Computed values

Q: What does DFT-r2SCAN give for Al6AgBa (space group P4/mmm, tetragonal)?
A: The cell volume per atom is 21.6 A^3/atom.

Task: estimate the DFT-HSE06 result for MgBaO2 (space group P3_121, trigonal).
Answer: cell volume per atom 16.9 A^3/atom

Task: estimate the DFT-r2SCAN result for MgCaPH (space group R-3m, rhombohedral).
Answer: min. optical phonon freq. at Γ (imag. as negative) 125.8 cm-1

Task: estimate the BEEF-vdW result for Cu2ZnGeTe4 (space group I-4).
Answer: cell volume per atom 28.9 A^3/atom